DFT results

Within r²SCAN+rVV10//rev-vdW-DF2, the dissociation of adsorbed BHCl2 into adsorbed BCl2 and H on Mo(321) (remark: the same calculation in rev-vdW-DF2 missed its lab check; a reactant or product has no intact minimum) is found to have a forward barrier Ea,fwd, referenced to the adsorbed reactant of 0.56 eV and a TS energy vs. gas-phase reactant of -2.23 eV.
the reaction Ru(dmbd)(CO)3* → Ru(CO)3* + dmbd* on Ru(10-11) (dmbd: 2,3-dimethylbutadiene) was studied in optB88-vdW//rev-vdW-DF2 (remark: the same calculation in rev-vdW-DF2 missed its lab check; it probably has a faster way to split; only an estimate, as no saddle converged), where its forward barrier Ea,fwd, referenced to the adsorbed reactant equals 0.55 eV and its TS energy vs. gas-phase reactant equals -3.62 eV.
acac ligand detachment from Rh(acac)3* to give Rh(acac)2* + acac* on Rh(111) with Si preadsorbed at 10.2 × 10¹⁴ atoms/cm² (1.57 nm² cell, acac: acetylacetonate) was studied in rev-vdW-DF2 (remark: this method missed its lab check on clean surfaces' barriers; the saddle is mainly another motion than the bond's breaking), where its forward barrier Ea,fwd, referenced to the adsorbed reactant equals 0.42 eV and its TS energy vs. gas-phase reactant equals -1.53 eV.